Calculated properties

RPBE//rev-vdW-DF2 gives IrO(CH₂CHCHCH₂)* → Ir(CH₂CHCHCH₂)* + O* on Ir(100) (remark: this method puts whole depositions too far uphill) a reaction energy at infinite separation of the adsorbed species of -0.27 eV. PBE0-D3(BJ)/SMD//B3LYP-D4 gives the wet-etch step in which aqueous F⁻ with NH₄⁺ cleaves the Si-Si bond of SiH(OH)₂-SiH₃ (cluster model of Si) (3 additional explicit water molecules, 1 M preassociated etchant, associative pathway) (remark: this method missed its lab check; the change with temperature is unreliable) a log10 k (Eyring, per bond, k in s⁻¹, 80 °C, 1 M preassociated etchant) of 3.9. r2SCAN on r2SCAN+rVV10 geometries predicts that the reaction Si-H + HCl → Si-Cl + H2 of one molecule with one Si-H bond in hydrogenated amorphous SiCN with 21 atomic percent hydrogen (simulated as Si₄₆N₃₂C₂₆H₂₈) (single site chosen for low TS energy, bond length: 1.49 Å, attacked Si coordination: 1 H + 3 C, leaving H coordination: 1 Si) (remark: not checked against measurements; the glass is a bond-switching model; this glass's gap and easiest reactions may be those of defects) has a pre-reactive complex energy relative to the separated reactants (free molecule and empty glass) of 0.05 eV. r2SCAN ΔSCF on r2SCAN+rVV10 geometries gives a Ru atom (bonded to 4 O, and to 2 O of the surface) of intact adsorbed RuO4 on hydroxylated monoclinic HfO2(-111), with 2.3 terminal OH, 2.3 bridging OH and 2.3 H2O per nm² (coverage 0.76 per nm²) (remark: not checked against measurements; a bond of the surface opens; less sure for a transition metal in a compound) an initial-state term of ΔEB(Ru 3d5/2) relative to Ru attached to 4 O in RuO₄ gas of -0.56 eV. DFT-r2SCAN gives Si_P in zinc-blende GaP (q = -1) (remark: such values missed their lab check, which had only other elements; one k-point can split like atoms by about 0.3 eV) an initial-state Ga 2p BE shift vs. the perfect crystal (avg. of 4 atoms, 2.3 Å from defect center) of -0.81 eV and an initial-state P 2p BE shift vs. the perfect crystal (avg. of 11 atoms, 3.9 Å from defect center) of -0.33 eV. HSE06 on r2SCAN geometries predicts that a Zn atom (bonded to 5 O; 2.30 Å from the defect) at an O vacancy (charge +2; the missing O was bonded to 2 In and 2 Zn; nearest metals Zn at 2.3 Å, Zn at 2.3 Å, In at 2.7 Å, In at 3.0 Å and Zn at 3.0 Å) in amorphous In-Zn oxide (In:Zn = 1:2) (remark: such values missed their lab check; a learned potential made the glass) has a C_Q(⁶⁷Zn) of 21.0 MHz. r2SCAN+rVV10 predicts that a ferroelectric o-phase (Pca21) HfO₂ (111) layer between two grounded Re (0001) contacts (6 cation planes thick, hcp Re strained to fit the film, abrupt single-domain model, polarization counted from cubic fluorite, at the interface that the polarization points toward) (remark: not checked against measurements) has an areal number density of film O to electrode Re contacts of 6.7 per nm², a minimum distance between O in the film and Re in the electrode of 2.07 Å, an average O(film)–Re(electrode) contact distance of 2.14 Å, an areal number density of film Hf to electrode Re contacts of 31.2 per nm², a minimum distance between Hf in the film and Re in the electrode of 2.96 Å and an average Hf(film)–Re(electrode) contact distance of 3.42 Å. HSE06 (partly with r2SCAN force constants) + T-matrix and Boltzmann transport gives a vacancy on the O sublattice of tetragonal GeO₂ (neutral charge state, isotropic average) (remark: the same calculation in r2SCAN missed its lab check; a lower structure may have been missed; this charge state may not be the stable one) a defect concentration for a 10% reduction in lattice thermal conductivity at 300 K of 2e+19 cm^-3 and a defect concentration for a 50% reduction in lattice thermal conductivity at 300 K of 3.3e+20 cm^-3. harmonic transition-state theory on r2SCAN+rVV10//rev-vdW-DF2 predicts that the reaction Ru(CH3)Cp(CO)2* + H* → Ru(CH3)(CO)2* + CpH* on Ru(0001) (remark: the same calculation in rev-vdW-DF2 missed its lab check on barriers; a ligand is bound by another atom than usual; only an estimate, as no saddle converged) has a log10 of the reverse rate constant in s⁻¹ at 300 °C, per site at unit coverages of 1.4. DFT-HSE06 predicts that Mn_Ga-S_N in wurtzite GaN in P6₃mc (spin state with total moment 3 μB for defect charge +2 and 4 μB for defect charge +1) (remark: the pair isn't bound at some charges; from an extrapolated curve; such barriers missed their lab check, and real ones can be far lower) has a ΔEb for electron capture, q = +2 (classical, from potential energy curves along the configuration coordinate) of 2.31 eV. r2SCAN ΔSCF predicts that a metal with a share of the trapped electrons at an O vacancy holding one H (charge -1; with two electrons trapped on metals) in amorphous Ga-Zn oxide (Ga:Zn = 2:1) (remark: not checked against measurements; a learned potential made the glass; some sites may ionize in a larger cell; some sites include a lasting rearrangement of the glass) has a 1σ width of the Ga 2p core-level shift (CLS) distribution for the 40 sites where that species is Ga of 0.24 eV and a 1σ width of the Zn 2p core-level shift (CLS) distribution for the 11 sites where that species is Zn of 0.32 eV. r2SCAN on HSE06 geometries predicts that Se_N in β-Si₃N₄ (charge -2, spin 1/2, on the N site with 3 Si at a mean 1.74 Å, about C1 symmetry, nucleus: Si with 3 N at 1.78 to 1.81 Å and 1 Se at 2.33 Å, with the most spin) (remark: this charge is never the stable one) has a site spin magnetisation (Voronoi-cell integration) of 0.351 electrons. RPBE on rescaled r2SCAN geometries gives a free-standing (0001) slab, 1.25 nm thick, of Pd₂Si in P-62m (film of 7 atomic layers at 300 K, two Pd/Si surface layers, each 1.75 Å from the adjacent Pd/Si layer as cleaved, current flow parallel to [1-100]) (remark: not checked against measurements) a conductance per unit width in the ballistic limit of 4.06 G₀/nm, a Sharvin conductance per unit area of 0.249 ×10¹⁵ S/m², a ballistic G/A as a fraction of the bulk value of 0.703 and a conductivity relative to bulk at the same constant relaxation time of 0.804. HSE06-D3(BJ)//r2SCAN+rVV10 predicts that the etch step (*O)3Si(NH2) + HF(g) → (*O)2SiF(NH2) + *OH (HF breaking the Si-O back bond, with a neighbouring group of the surface as the proton's relay) on (101) α-cristobalite SiO₂ bearing 4.9 NH₂ groups per nm² (periodic slab with a lateral area of 1.63 nm²) (remark: the surface is metastable, as it has a lower form) has a computed electronic band gap of the thin slab prior to the step, with surface states included of 6.05 eV, an energy of the highest occupied state of the initial slab, referenced to vacuum of -6.70 eV, an energy of the lowest unoccupied state of the initial slab, referenced to vacuum of -0.64 eV and a computed electronic gap of the thin slab model with surface-bound products, counting surface states of 5.80 eV. r2SCAN+rVV10//rev-vdW-DF2 predicts that Al(MeCp)(CH3)2 adsorbed on Al-terminated D023-ZrAl3(110) (remark: the same calculation in rev-vdW-DF2 missed its lab check; some starts fell apart, so it may be short-lived) has an adsorption energy E_ads (negative = bound) of -1.68 eV and a ΔEf (vs. Al(s), CH₄(g), H₂(g)) of 6.81 eV. r2SCAN+rVV10 with HSE06 band edges predicts that substitutional vanadium on the Mo site in 2H-MoTe₂ in P6₃/mmc (remark: this method missed its lab check on levels) has a zero-phonon line for electron capture in charge state 0 of 0.83 eV, a lattice relaxation energy for electron capture by the 0 charge state of 0.04 eV and a spectral width of the emission at T = 300 K (e⁻ capture, initial q = 0) of 0.11 eV.